rhombohedral Ga₇N₂P₅ (R3m), +1.5% (0001) biaxial strain, out-of-plane dimension fixed | DFT-PBEsol | average nearest-neighbor distance 2.202 Å | shortest Ga–neighbor distance in the first coordination shell 1.936 Å | maximum first-shell bond length around gallium 2.360 Å
antimony, two-dimensional structure | DFT-PBEsol | average nearest-neighbor distance 2.814 Å | vertical distance between the top and bottom atoms 2.784 Å | a 4.343 Å | b-axis lattice constant 4.694 Å | mean bond length between the Sb site and its 3 nearest neighbours 2.878 Å
Sc5AlN6 (R3), on the lattice of Ga5AlN6 | DFT-r2SCAN | average nearest-neighbor distance 1.894 Å | mean bond length between the Sc site and its 4 nearest neighbours 1.991 Å
4H-germanium, [11̄00]–[112̄0] shear strain: +1.8% | DFT-PBE | average nearest-neighbor distance 2.489 Å | shortest Ge–neighbor distance in the first coordination shell 2.489 Å | maximum first-shell bond length around germanium 2.514 Å
trigonal BaScSiH (P3m1), keeping the BaAlSiH lattice | DFT-PBEsol | average nearest-neighbor distance 2.256 Å | mean first-shell distance ⟨R⟩ for the Sc site 1.984 Å
InGaSSe, two-dimensional structure, biaxial in-plane strain ε = -0.75% | DFT-PBEsol | average nearest-neighbor distance 2.486 Å | vertical distance between the top and bottom atoms 5.046 Å | shortest Ga–neighbor distance in the first coordination shell 2.386 Å | maximum first-shell bond length around gallium 2.606 Å
CdZnSeTe (P3m1), on the lattice of MgZnSeTe | DFT-PBEsol | average nearest-neighbor distance 2.516 Å | mean bond length between the Cd site and its 4 nearest neighbours 2.654 Å
hexagonal Pd₄GeGa (P6̄m2), keeping the Pd₄GeSi lattice | DFT-PBEsol | average nearest-neighbor distance 2.547 Å | mean bond length between the Ga site and its 3 nearest neighbours 2.432 Å
Nb2AsP3 (Cm), -2.25% uniaxial strain along [001], other dimensions held | DFT-PBE | average nearest-neighbor distance 2.497 Å | shortest P–neighbor distance in the first coordination shell 2.319 Å | maximum first-shell bond length around phosphorus 2.984 Å
tetragonal BaCaTi₂O₆ (I4̄2m), keeping the SrCaTi₂O₆ lattice | DFT-PBEsol | average nearest-neighbor distance 2.063 Å | mean bond length between the Ba site and its 12 nearest neighbours 2.737 Å
trigonal BaSr₂Ti₃O₉ (P3̄m1), +2% (0001) biaxial strain, out-of-plane dimension fixed | DFT-PBE | average nearest-neighbor distance 2.171 Å | shortest O–neighbor distance in the first coordination shell 2.010 Å | maximum first-shell bond length around oxygen 2.018 Å
monoclinic VTi₃Si₄ (Pm), keeping the HfTi₃Si₄ lattice | DFT-PBE | average nearest-neighbor distance 2.520 Å | mean bond length between the V site and its 7 nearest neighbours 2.642 Å
molybdenum disulfide, two-dimensional structure, +3% uniaxial strain along the shortest lattice vector | DFT-PBE | average nearest-neighbor distance 2.404 Å | vertical distance between the top and bottom atoms 3.104 Å | shortest Mo–neighbor distance in the first coordination shell 2.404 Å | maximum first-shell bond length around molybdenum 2.430 Å | lateral strain ε_lat (in-plane) -0.771 %
tetragonal Ru₂Cu₃ (I4/mmm), keeping the Ru₂Al₃ lattice | DFT-PBE | average nearest-neighbor distance 2.590 Å | mean bond length between the Cu site and its 14 nearest neighbours 2.797 Å
orthorhombic GdPt₂AgZn₂ (Imm2), +2.4% (001) biaxial strain, out-of-plane dimension fixed | DFT-PBE | average nearest-neighbor distance 2.739 Å | shortest Zn–neighbor distance in the first coordination shell 2.639 Å | maximum first-shell bond length around zinc 3.323 Å
tetragonal Fe₂AuGa (P4/mmm), keeping the Re₂AuGa lattice | DFT-PBEsol | average nearest-neighbor distance 2.642 Å | mean bond length between the Fe site and its 13 nearest neighbours 2.810 Å
rhombohedral barium titanate, +4.5% (0001) biaxial strain, out-of-plane dimension fixed | DFT-PBEsol | average nearest-neighbor distance 2.047 Å | shortest O–neighbor distance in the first coordination shell 1.860 Å | maximum first-shell bond length around oxygen 1.860 Å
monoclinic CsRbCl₈ (Pc), +1.5% (100) biaxial strain, out-of-plane dimension fixed | DFT-PBE | average nearest-neighbor distance 2.492 Å | maximum first-shell bond length around cesium 4.442 Å
RhO2, sheet | DFT-PBEsol | average nearest-neighbor distance 1.987 Å | vertical distance between the top and bottom atoms 1.842 Å | a 3.050 Å | mean bond length between the Rh site and its 6 nearest neighbours 1.987 Å
ScGaO3 (P63/mmc), +2% uniaxial strain along [0001], other dimensions held | DFT-PBEsol | average nearest-neighbor distance 1.984 Å | shortest Sc–neighbor distance in the first coordination shell 2.149 Å | maximum first-shell bond length around scandium 2.149 Å
tetragonal MnCoNi₄Al₄ (P4mm), +3% (001) biaxial strain, out-of-plane dimension fixed | DFT-PBE | average nearest-neighbor distance 2.541 Å | shortest Mn–neighbor distance in the first coordination shell 2.530 Å | maximum first-shell bond length around manganese 2.985 Å
rhombohedral InAlGa₂O₆ (R3), +3% axial strain along [11̄00] at fixed cross-section | DFT-PBE | average nearest-neighbor distance 1.968 Å | shortest In–neighbor distance in the first coordination shell 2.116 Å | maximum first-shell bond length around indium 2.330 Å
tetragonal cadmium ferrite (I4₁/amd), [110]–[001] shear strain: +1.5% | DFT-r2SCAN | average nearest-neighbor distance 2.048 Å | shortest O–neighbor distance in the first coordination shell 2.028 Å | maximum first-shell bond length around oxygen 2.158 Å
monoclinic Cd₃Hg₂S₂Te₃ (Cm), +3% (001) biaxial strain, out-of-plane dimension fixed | DFT (LDA) | average nearest-neighbor distance 2.656 Å | shortest Hg–neighbor distance in the first coordination shell 2.579 Å | maximum first-shell bond length around mercury 2.836 Å